Relaxed structures from a DFT study of interstitial F near the interface of amorphous Al2O3 on amorphous InGaZnO4

They can include metastable forms and reference structures, such as a clean host or a free molecule. Learned potentials proposed many of the starting structures, and made any amorphous part.

A periodic cell (Al52FGa20In20O158Zn20, charge +1), relaxed in HSE06:
271
Lattice="11 0 0 0 11 0 0 0 25.6374" pbc="T T T"
O 7.568 9.47 0.216
O 0.252 9.906 0.23
Ga 8.305 3.762 0.305
In 2.587 3.953 0.494
Zn 6.914 0.237 0.642
Zn 3.525 0.552 0.66
O 5.7 7.208 0.665
In 9.394 9.067 1.042
Ga 5.683 5.319 1.07
O 8.99 5.324 1.106
In 3.572 7.522 1.052
O 1.383 7.711 1.122
O 5.82 3.223 1.17
In 10.957 6.132 1.165
O 3.831 5.403 1.291
O 3.042 2.209 1.648
O 9.072 2.677 1.612
Zn 10.982 2.881 1.604
O 3.325 9.82 1.584
O 0.389 0.951 1.722
Zn 1.446 9.645 1.82
O 0.915 4.452 2.207
O 5.821 0.281 2.334
O 9.637 7.545 2.535
O 8.794 10.571 2.467
Ga 5.801 2.107 2.56
O 6.369 5.561 2.868
Zn 8.443 5.799 2.952
Ga 10.359 0.291 3.069
O 4.277 7.703 3.066
Ga 2.833 2.019 3.444
Zn 8.841 2.858 3.51
O 0.397 9.725 3.501
In 4.258 9.876 3.457
O 1.024 6.7 3.717
O 7.147 2.063 3.822
O 4.593 2.665 3.88
Zn 4.98 4.671 3.976
Ga 1.332 4.857 3.982
Ga 10.728 7.984 3.963
O 2.905 0.348 4.142
In 7.356 10.893 4.09
Zn 2.847 7.112 4.22
O 9.3 4.531 4.288
In 6 7.319 4.267
O 1.66 2.993 4.437
O 6 9.376 4.428
O 10.117 1.454 4.48
O 3.197 5.186 4.566
O 7.879 6.874 4.998
Zn 1.602 10.191 5.03
O 2.934 8.815 5.11
Ga 5.698 2.39 5.485
O 8.722 10.031 5.456
O 6.144 4.201 5.551
Zn 0.122 2.975 5.731
O 10.614 8.111 5.77
O 6.577 0.866 5.922
O 0.845 4.903 5.902
In 8.222 4.983 5.965
O 5.077 6.837 6.128
In 9.751 0.514 6.412
In 2.784 4.029 6.363
In 8.624 8.191 6.535
O 4.122 2.3 6.578
Zn 0.252 6.525 6.728
O 0.812 10.737 6.745
In 3.849 8.28 6.888
Zn 2.708 0.946 7.13
O 9.76 2.557 7.088
O 1.494 2.577 7.307
O 4.133 10.384 7.272
Zn 5.624 5.372 7.368
O 9.364 6.273 7.386
O 1.731 7.672 7.613
In 6.361 10.778 7.619
O 7.44 4.368 7.803
O 7.088 8.794 7.823
Ga 0.829 9.278 7.908
O 3.981 4.483 7.997
O 8.461 0.359 8.084
In 8.082 2.475 8.49
Ga 4.428 2.699 8.518
O 6.078 1.827 8.633
O 10.187 9.004 8.74
In 0.217 2.997 8.909
Zn 8.518 5.464 9.042
O 4.179 8.3 8.985
O 3.327 1.171 9.137
Ga 3.864 10.217 9.149
O 5.999 6.098 9.278
O 1.976 9.79 9.339
Zn 2.339 7.598 9.569
In 6.263 8.139 9.621
O 5.673 10.315 9.734
O 10.899 1.137 9.817
O 9.354 3.642 9.758
In 9.387 10.746 9.878
Zn 1.653 0.491 10.199
O 4.554 3.418 10.326
O 1.488 3.834 10.348
O 8.463 6.966 10.308
Ga 10.102 7.847 10.272
Ga 4.847 5.251 10.426
Zn 6.088 1.123 10.513
O 0.659 6.948 10.476
O 8.034 1.234 10.553
O 3.37 6.417 10.781
Ga 2.954 2.965 11.214
O 9.812 9.336 11.387
In 9.201 2.421 11.711
In 1.564 5.499 11.729
O 2.228 1.39 11.771
O 3.377 9.3 11.891
O 5.633 5.905 12.049
Zn 7.638 6.406 12.047
Ga 4.324 7.526 12.023
O 5.949 8.494 11.984
O 5.191 1.169 12.188
O 3.078 4.218 12.501
O 9.884 4.229 12.542
Zn 4.948 10.297 12.479
O 8.457 4.595 12.597
O 10.24 1.026 12.834
Ga 1.052 1.228 13.156
Ga 9.839 8.997 13.221
O 8.332 7.812 13.306
Ga 2.272 9.013 13.38
O 7.827 2.102 13.545
Zn 4.481 4.924 13.512
O 3.327 7.274 13.509
O 0.526 8.162 13.486
Ga 5.96 1.955 13.614
O 0.96 5.441 13.684
O 5.977 3.761 13.898
Ga 6.726 8.475 13.865
O 1.574 10.693 13.945
O 6.247 10.221 14.096
Al 7.749 3.963 14.19
O 0.846 2.642 14.265
Al 10.857 4.167 14.306
F 9.8 5.794 14.497
Al 0.569 6.861 14.738
O 9.544 9.976 14.728
In 9.345 1.108 14.854
O 9.293 3.456 15.03
O 7.437 5.52 15.102
O 3.161 9.205 15.091
O 5.748 7.607 15.249
O 5.328 1.475 15.33
Al 3.671 7.489 15.347
O 4.175 5.682 15.368
O 2.01 6.769 15.73
Al 2.036 10.442 15.695
Al 6.188 10.962 15.705
O 3.044 3.421 15.797
Al 5.85 5.735 15.909
Al 8.835 6.467 15.926
O 10.422 7.381 15.999
Al 1.367 2.557 16.067
O 0.577 4.301 16.084
Al 2.466 5.067 16.062
O 7.815 0.41 16.233
O 2.273 1.058 16.256
O 8.2 8.193 16.284
Al 9.894 9.037 16.283
Al 4.583 2.776 16.387
O 0.54 9.789 16.407
O 10.586 1.86 16.579
O 5.761 4.085 16.75
Al 9.744 3.506 16.818
O 5.577 9.741 16.801
Al 6.574 8.202 16.952
O 8.928 5.152 17.198
O 3.949 7.676 17.296
O 8.054 2.832 17.398
O 6.578 6.384 17.452
Al 7.265 4.386 17.648
O 2.795 10.214 17.647
Al 7.888 1.164 17.837
O 2.505 5.222 17.837
Al 4.23 9.312 17.849
O 4.321 1.953 17.904
Al 2.664 1.102 18.122
O 1.563 2.615 18.053
Al 1.051 9.626 18.079
Al 2.721 6.885 18.329
O 10.156 9.128 18.444
Al 10.916 1.785 18.635
O 10.336 3.521 18.562
O 1.385 7.993 18.574
O 6.473 0.526 18.66
Al 1.159 4.319 18.66
O 6.777 8.518 18.725
O 0.917 0.222 18.838
O 9.339 0.808 18.764
O 0.131 5.764 18.899
Al 9.461 5.082 19.226
Al 7.21 6.797 19.181
Al 10.701 7.456 19.234
O 8.954 6.865 19.333
O 7.468 4.79 19.363
Al 5.125 1.534 19.468
O 4.558 9.357 19.632
Al 9.48 10.292 19.64
Al 6.385 9.974 19.811
O 3.368 0.916 19.861
O 3.46 6.744 19.935
O 0.467 1.919 20.446
O 1.886 4.254 20.351
O 5.954 6.417 20.391
O 5.987 2.826 20.456
O 8.003 10.188 20.516
Al 0.98 0.207 20.72
Al 4.836 7.781 20.744
Al 6.154 4.648 20.809
O 5.572 0.377 20.887
O 9.767 4.738 20.949
O 2.093 9.784 20.852
Al 3.773 10.512 20.934
O 0.112 7.508 20.97
Al 2.948 5.493 21.063
O 10.466 10.339 21.052
Al 1.294 3.014 21.479
O 6.191 8.816 21.456
O 4.372 4.591 21.655
Al 6.596 1.685 21.82
Al 0.046 5.816 21.794
Al 1.662 8.188 21.76
O 3.606 8.227 22.009
O 1.808 6.297 22.143
Al 7.588 9.637 22.14
O 8.261 2.361 22.252
O 7.188 4.864 22.322
Al 8.879 4.216 22.398
O 0.981 0.47 22.53
O 2.682 2.46 22.504
O 0.424 3.984 22.635
O 3.86 10.947 22.749
Al 4.135 3.372 22.917
Al 10.601 10.238 22.855
O 6.989 0.121 23.012
O 9.055 9.087 22.983
O 5.602 2.404 23.13
O 9.789 5.96 23.084
Al 2.453 0.853 23.298
O 0.756 8.857 23.267
O 5.035 6.463 23.645
Al 4.14 7.921 23.635
Al 6.581 5.768 23.725
Al 5.343 10.847 23.724
Al 9.278 7.475 23.76
Al 8.692 1.731 23.865
O 9.981 0.532 24.17
O 9.308 3.557 24.208
O 7.583 7.175 24.194
O 5.354 9.142 24.241
Al 0.099 3.928 24.326
O 4.055 3.479 24.684
O 2.82 8.059 24.763
O 2.127 0.527 24.954
Al 5.706 2.646 25.022
Al 1.032 8.396 25.004
O 6.699 4.629 25.124
O 5.184 0.815 25.221
O 7.495 1.966 25.177
O 0.997 5.118 25.239
O 10.263 7.66 25.228
Al 6.544 8.224 25.186
O 0.56 2.56 25.328
Al 0.419 0.735 25.481

A periodic cell (Al52FGa20In20O158Zn20, net moment 1 μB), relaxed in HSE06:
271
Lattice="11 0 0 0 11 0 0 0 25.6374" pbc="T T T"
O 0.251 9.899 0.235
Ga 8.28 3.742 0.291
O 7.579 9.466 0.254
In 2.586 3.96 0.497
Zn 6.838 0.221 0.583
O 5.693 7.189 0.625
Zn 3.576 0.531 0.674
O 8.983 5.322 1.033
Ga 5.691 5.314 1.083
In 10.956 6.119 1.122
In 3.583 7.532 1.074
O 1.386 7.693 1.101
In 9.405 9.069 1.109
O 5.871 3.236 1.173
O 3.837 5.41 1.298
O 3.067 2.215 1.614
O 9.049 2.686 1.611
Zn 10.964 2.874 1.61
O 3.346 9.763 1.559
O 0.388 0.949 1.721
Zn 1.475 9.629 1.809
O 5.633 0.323 2.143
O 0.906 4.463 2.183
Ga 5.835 2.08 2.549
O 9.705 7.491 2.543
O 8.878 10.479 2.646
O 6.421 5.592 2.866
Zn 8.468 5.749 2.888
Ga 10.447 0.287 3.137
O 4.396 7.736 3.086
Ga 2.921 2.007 3.413
In 4.401 9.911 3.396
Zn 8.847 2.814 3.533
O 0.483 9.701 3.507
O 1.176 6.714 3.712
O 7.165 1.933 3.824
O 4.663 2.673 3.879
Ga 1.405 4.862 3.949
Zn 5.077 4.684 4.018
Ga 10.827 7.938 3.956
O 2.991 0.327 4.095
O 9.258 4.537 4.245
Zn 2.991 7.124 4.293
In 6.12 7.391 4.313
O 6.183 9.462 4.348
O 1.728 2.99 4.351
In 7.638 10.911 4.404
O 10.118 1.488 4.467
O 3.272 5.177 4.559
Zn 1.717 10.137 5.006
O 7.96 6.975 5.12
O 3.102 8.826 5.173
Ga 5.785 2.359 5.498
Zn 0.137 2.818 5.606
O 6.242 4.169 5.551
O 0.861 4.833 5.844
O 10.74 8.075 5.752
O 8.932 10.152 5.856
In 8.28 5.045 5.965
O 6.719 0.911 6.085
O 5.152 6.83 6.133
In 2.819 3.962 6.291
O 4.185 2.261 6.543
Zn 0.376 6.48 6.692
In 8.804 8.228 6.724
O 1.013 10.673 6.755
In 3.994 8.288 6.973
In 9.976 0.441 7.067
Zn 2.81 0.868 7.087
O 1.53 2.475 7.127
O 9.773 2.546 7.128
Zn 5.668 5.377 7.402
O 9.497 6.258 7.383
O 4.285 10.38 7.364
O 1.879 7.59 7.614
O 7.496 4.471 7.827
In 6.476 10.834 7.816
O 3.999 4.461 7.94
O 7.111 8.811 7.894
Ga 0.944 9.178 7.865
O 8.446 0.415 8.533
Ga 4.434 2.704 8.484
O 10.244 8.909 8.529
In 8.1 2.606 8.572
O 6.098 1.907 8.657
In 0.3 3.034 8.72
Zn 8.633 5.576 9.026
O 3.343 1.191 9.109
O 4.28 8.322 9.09
Ga 3.939 10.222 9.234
O 10.957 0.998 9.267
O 5.964 6.093 9.316
O 2.04 9.739 9.329
Zn 2.339 7.623 9.607
O 9.581 3.886 9.652
In 6.361 8.126 9.702
O 5.685 10.442 9.95
Zn 1.641 0.506 10.024
O 1.643 3.821 10.059
Ga 10.059 8.004 10.168
O 4.573 3.411 10.335
O 8.411 7.089 10.29
Ga 4.784 5.261 10.421
In 9.4 0.305 10.496
O 0.574 7.021 10.481
Zn 6.087 1.436 10.604
O 8.003 1.879 10.694
O 3.259 6.378 10.775
Ga 2.938 2.933 11.127
O 9.781 9.447 11.375
O 2.137 1.378 11.643
In 1.38 5.364 11.551
In 9.33 3.209 11.691
O 3.357 9.295 11.841
Ga 4.255 7.503 12.002
O 5.921 8.466 11.986
O 5.455 5.925 12.08
Zn 7.589 6.332 12.057
O 5.119 1.219 12.239
O 10.2 1.281 12.292
Zn 5.011 10.309 12.254
O 2.902 4.174 12.453
O 10.899 4.277 12.517
O 8.016 4.543 12.484
Ga 0.93 1.259 13.003
Ga 9.783 8.97 13.188
O 8.291 7.806 13.296
Ga 2.235 9.025 13.317
Zn 4.339 4.866 13.455
O 3.272 7.351 13.518
O 0.458 8.117 13.458
Ga 5.844 1.939 13.722
O 7.685 2.063 13.794
Ga 6.67 8.476 13.835
O 1.403 10.685 13.824
O 5.797 3.746 14.048
Al 7.645 3.959 14.107
O 6.218 10.217 14.09
O 0.774 2.462 14.345
Al 10.996 4.112 14.304
O 1.395 5.439 14.257
F 9.942 5.847 14.376
O 9.518 10.053 14.648
Al 0.434 6.914 14.766
In 9.2 1.163 14.923
O 9.32 3.521 14.907
O 7.398 5.523 15.065
O 3.049 9.251 15.078
O 5.667 7.596 15.214
O 4.068 5.701 15.34
Al 3.679 7.549 15.306
O 5.242 1.413 15.426
Al 1.875 10.463 15.575
Al 6.141 10.916 15.714
O 2.971 3.369 15.798
O 1.919 6.885 15.763
Al 2.388 5.035 15.929
Al 5.771 5.686 15.851
Al 8.752 6.468 15.886
O 10.309 7.413 16.021
Al 1.307 2.474 16.113
O 0.477 4.176 16.181
O 8.106 8.222 16.211
O 7.776 0.286 16.305
O 2.216 0.988 16.281
Al 9.775 9.091 16.259
Al 4.513 2.759 16.415
O 0.451 9.79 16.385
O 10.477 1.804 16.59
Al 9.723 3.512 16.753
O 5.676 4.089 16.775
O 5.492 9.703 16.794
Al 6.5 8.184 16.927
O 8.876 5.142 17.142
O 7.995 2.804 17.298
O 3.862 7.672 17.259
O 6.528 6.378 17.398
Al 7.223 4.364 17.599
O 2.421 5.221 17.736
O 2.726 10.193 17.745
Al 7.823 1.155 17.847
O 4.232 1.956 17.946
Al 4.157 9.296 17.857
Al 2.601 1.051 18.149
O 1.489 2.559 18.061
Al 0.992 9.615 18.059
Al 2.663 6.854 18.306
O 10.088 9.126 18.433
O 10.252 3.501 18.547
O 1.312 7.958 18.511
Al 1.097 4.301 18.582
O 6.399 0.515 18.657
Al 10.832 1.776 18.66
O 6.725 8.496 18.7
O 0.813 0.195 18.85
O 9.254 0.827 18.811
O 0.073 5.741 18.868
Al 7.159 6.774 19.137
Al 9.41 5.055 19.21
Al 10.642 7.437 19.201
O 7.43 4.762 19.317
O 8.902 6.841 19.297
Al 5.058 1.514 19.485
O 4.522 9.328 19.634
Al 9.446 10.293 19.644
Al 6.339 9.954 19.799
O 3.294 0.888 19.899
O 3.416 6.726 19.901
O 1.85 4.237 20.291
O 5.958 2.805 20.44
O 5.911 6.39 20.352
O 0.418 1.905 20.459
O 7.96 10.153 20.496
Al 0.94 0.19 20.723
Al 4.806 7.755 20.736
Al 6.119 4.626 20.787
O 2.033 9.744 20.833
O 5.527 0.356 20.888
O 9.722 4.731 20.937
O 0.067 7.492 20.938
Al 3.714 10.462 20.938
Al 2.905 5.47 21.023
O 10.416 10.34 21.069
Al 1.278 3.011 21.449
O 6.162 8.785 21.449
O 4.329 4.574 21.617
Al 1.616 8.166 21.746
Al 6.572 1.671 21.807
Al 0.006 5.804 21.774
O 3.577 8.222 21.992
O 1.773 6.283 22.104
Al 7.561 9.612 22.126
O 8.239 2.346 22.234
O 7.161 4.86 22.294
Al 8.844 4.2 22.386
O 0.973 0.438 22.533
O 2.656 2.457 22.499
O 0.411 3.984 22.607
O 3.818 10.917 22.738
Al 4.11 3.376 22.906
Al 10.573 10.226 22.865
O 6.964 0.106 22.982
O 9.025 9.076 22.983
O 5.588 2.427 23.099
O 9.769 5.96 23.076
Al 2.435 0.85 23.306
O 0.722 8.828 23.261
O 5.016 6.453 23.577
Al 4.131 7.916 23.622
Al 6.561 5.767 23.704
Al 5.318 10.832 23.681
Al 8.691 1.726 23.849
Al 9.266 7.471 23.768
O 9.967 0.518 24.164
O 9.296 3.544 24.177
O 7.566 7.17 24.184
O 5.36 9.135 24.23
Al 0.09 3.911 24.304
O 4.049 3.497 24.672
O 2.818 8.053 24.752
O 2.134 0.528 24.968
Al 5.704 2.669 24.996
Al 1.028 8.389 25.002
O 5.163 0.835 25.138
O 6.677 4.614 25.086
O 7.485 1.958 25.15
O 1.002 5.102 25.203
O 10.245 7.666 25.237
Al 6.556 8.23 25.189
O 0.53 2.548 25.318
Al 0.424 0.727 25.494

A periodic cell (Al52FGa20In20O158Zn20, charge -1), relaxed in HSE06:
271
Lattice="11 0 0 0 11 0 0 0 25.6374" pbc="T T T"
O 7.572 9.471 0.243
O 0.252 9.899 0.221
Ga 8.283 3.746 0.274
In 2.581 3.958 0.486
Zn 6.826 0.228 0.551
O 5.702 7.198 0.64
Zn 3.578 0.533 0.66
O 8.982 5.324 1.03
Ga 5.685 5.315 1.079
In 10.954 6.12 1.118
In 3.583 7.534 1.056
O 1.384 7.691 1.087
In 9.4 9.069 1.096
O 5.847 3.234 1.165
O 3.83 5.414 1.285
O 3.343 9.756 1.54
O 3.053 2.213 1.608
O 9.039 2.688 1.6
Zn 10.955 2.869 1.597
O 0.381 0.944 1.706
Zn 1.471 9.624 1.799
O 5.607 0.324 2.106
O 0.898 4.453 2.18
Ga 5.833 2.072 2.538
O 9.701 7.49 2.536
O 8.885 10.463 2.649
O 6.41 5.585 2.867
Zn 8.46 5.745 2.884
Ga 10.452 0.281 3.129
O 4.386 7.735 3.083
Ga 2.914 1.993 3.407
In 4.406 9.907 3.372
Zn 8.836 2.808 3.523
O 0.489 9.694 3.506
O 1.167 6.703 3.699
O 7.162 1.906 3.809
O 4.657 2.652 3.873
Ga 1.395 4.848 3.946
Zn 5.072 4.668 4.023
Ga 10.823 7.931 3.951
O 2.983 0.304 4.073
O 9.236 4.531 4.242
Zn 2.982 7.111 4.284
In 6.108 7.386 4.317
O 6.191 9.458 4.32
O 10.114 1.492 4.444
O 1.725 2.97 4.358
In 7.658 10.9 4.418
O 3.262 5.162 4.548
Zn 1.722 10.121 5.014
O 7.948 6.969 5.123
O 3.093 8.8 5.185
Ga 5.766 2.335 5.501
O 6.237 4.138 5.541
Zn 0.121 2.796 5.623
O 10.729 8.053 5.747
O 0.847 4.819 5.833
O 8.943 10.147 5.88
In 8.259 5.035 5.966
O 6.701 0.885 6.081
O 5.146 6.812 6.136
In 2.803 3.937 6.282
O 4.166 2.233 6.54
Zn 0.364 6.462 6.697
In 8.801 8.213 6.737
O 1.021 10.646 6.771
In 3.979 8.26 6.987
In 9.988 0.414 7.128
Zn 2.796 0.85 7.117
O 1.509 2.468 7.149
O 9.761 2.518 7.137
Zn 5.655 5.375 7.433
O 9.487 6.239 7.385
O 4.268 10.352 7.376
O 1.864 7.559 7.636
O 7.475 4.463 7.826
In 6.465 10.808 7.818
O 3.986 4.444 7.915
O 7.098 8.78 7.894
Ga 0.95 9.157 7.896
Ga 4.424 2.698 8.489
O 8.432 0.382 8.552
In 8.086 2.587 8.575
O 10.247 8.885 8.55
O 6.085 1.892 8.651
In 0.293 3.037 8.761
Zn 8.62 5.561 9.038
O 3.337 1.176 9.113
O 4.264 8.289 9.097
O 10.948 0.977 9.267
O 5.948 6.077 9.342
Ga 3.931 10.188 9.252
O 2.034 9.72 9.355
O 9.54 3.857 9.649
Zn 2.321 7.563 9.637
In 6.351 8.114 9.724
O 5.691 10.413 9.924
Zn 1.637 0.493 10.04
O 1.616 3.86 10.092
Ga 10.067 7.983 10.205
O 4.556 3.414 10.325
O 8.409 7.082 10.294
In 9.397 0.274 10.521
Ga 4.778 5.259 10.477
O 0.574 7 10.543
Zn 6.074 1.388 10.594
O 7.983 1.839 10.692
O 3.257 6.374 10.832
Ga 2.913 2.954 11.118
O 9.814 9.424 11.409
O 2.119 1.395 11.639
In 9.272 3.174 11.708
In 1.368 5.377 11.728
O 3.373 9.304 11.854
O 5.929 8.464 12.005
O 5.456 5.929 12.119
Zn 7.605 6.341 12.089
Ga 4.256 7.502 12.053
O 5.118 1.205 12.232
O 10.19 1.253 12.289
Zn 5.009 10.3 12.331
O 2.932 4.154 12.47
O 10.831 4.226 12.495
O 7.977 4.54 12.479
Ga 0.917 1.281 13.007
Ga 9.837 8.945 13.24
O 8.314 7.813 13.3
Ga 2.246 9.048 13.334
Zn 4.345 4.855 13.493
O 0.51 8.115 13.537
O 3.243 7.369 13.555
Ga 5.86 1.937 13.702
O 7.703 2.06 13.756
O 1.408 10.709 13.819
Ga 6.706 8.488 13.86
O 5.803 3.731 14.053
Al 7.64 3.968 14.118
O 6.241 10.236 14.085
Al 10.971 4.158 14.293
O 1.318 5.402 14.252
O 0.725 2.469 14.352
F 9.893 5.85 14.414
O 9.528 10.055 14.67
In 9.225 1.178 14.918
O 9.296 3.518 14.919
Al 0.617 6.931 14.902
O 7.391 5.533 15.067
O 3.106 9.319 15.066
O 5.689 7.626 15.219
O 4.09 5.73 15.316
O 5.239 1.434 15.407
Al 3.658 7.588 15.362
Al 1.898 10.496 15.568
Al 6.157 10.953 15.704
O 2.959 3.416 15.762
Al 8.798 6.467 15.846
Al 2.375 5.114 15.87
Al 5.776 5.727 15.857
O 2.018 6.986 15.998
O 10.35 7.416 16.041
Al 1.308 2.515 16.104
O 0.445 4.183 16.215
O 8.122 8.218 16.206
O 7.783 0.336 16.295
O 2.223 1.027 16.266
Al 9.8 9.086 16.287
Al 4.503 2.804 16.382
O 0.478 9.811 16.374
O 10.47 1.811 16.611
Al 9.719 3.527 16.758
O 5.673 4.119 16.765
O 5.533 9.755 16.795
Al 6.5 8.198 16.924
O 8.881 5.164 17.145
O 7.987 2.84 17.315
O 4.005 7.72 17.284
O 6.54 6.39 17.408
Al 7.219 4.408 17.59
O 2.452 5.196 17.717
O 2.749 10.228 17.733
Al 7.83 1.188 17.843
O 4.244 1.988 17.918
Al 4.196 9.349 17.852
Al 1.014 9.646 18.043
Al 2.616 1.089 18.126
O 1.491 2.569 18.055
Al 2.626 6.898 18.117
O 10.07 9.153 18.394
Al 1.103 4.326 18.532
O 1.314 8.013 18.544
Al 10.835 1.793 18.645
O 10.253 3.518 18.553
O 6.409 0.546 18.661
O 6.731 8.523 18.701
O 0.812 0.206 18.849
O 9.252 0.851 18.817
O 0.081 5.77 18.844
Al 7.166 6.8 19.133
Al 9.417 5.082 19.183
Al 10.65 7.463 19.181
O 7.427 4.794 19.318
O 8.908 6.868 19.295
Al 5.067 1.554 19.462
O 4.531 9.385 19.631
Al 9.447 10.309 19.626
O 3.396 6.769 19.801
Al 6.346 9.982 19.795
O 3.308 0.933 19.878
O 1.841 4.25 20.258
O 5.909 6.424 20.348
O 5.957 2.841 20.428
O 0.417 1.913 20.458
O 7.966 10.172 20.494
Al 0.935 0.204 20.717
Al 4.774 7.778 20.67
Al 6.117 4.661 20.767
O 2.053 9.779 20.84
O 5.532 0.399 20.888
O 9.722 4.756 20.918
Al 2.901 5.51 20.925
O 0.051 7.522 20.928
Al 3.725 10.516 20.916
O 10.419 10.34 21.055
Al 1.28 3.039 21.422
O 6.144 8.816 21.441
O 4.316 4.613 21.584
Al 0.003 5.827 21.742
Al 1.622 8.174 21.709
Al 6.564 1.707 21.792
O 1.77 6.289 22.049
O 3.572 8.19 21.97
Al 7.554 9.625 22.115
O 8.237 2.362 22.221
O 7.162 4.878 22.284
Al 8.851 4.216 22.365
O 0.963 0.445 22.535
O 2.654 2.473 22.482
O 0.401 3.988 22.593
O 3.816 10.93 22.724
Al 10.573 10.225 22.85
Al 4.099 3.416 22.879
O 6.968 0.123 22.982
O 9.018 9.084 22.975
O 5.585 2.47 23.084
O 9.774 5.969 23.063
O 0.72 8.827 23.245
Al 2.432 0.866 23.29
O 5.015 6.445 23.622
Al 4.128 7.906 23.598
Al 6.565 5.768 23.701
Al 5.316 10.829 23.66
Al 8.678 1.726 23.832
Al 9.266 7.478 23.753
O 9.957 0.521 24.157
O 9.292 3.551 24.169
O 7.569 7.172 24.18
O 5.353 9.134 24.218
Al 0.087 3.915 24.288
O 4.036 3.511 24.654
O 2.817 8.052 24.736
O 2.135 0.538 24.955
Al 5.692 2.681 24.977
Al 1.027 8.389 24.984
O 5.154 0.845 25.109
O 7.476 1.966 25.137
O 6.678 4.617 25.087
O 0.995 5.102 25.198
O 10.241 7.669 25.228
Al 6.548 8.229 25.179
O 0.525 2.551 25.307
Al 0.421 0.728 25.475
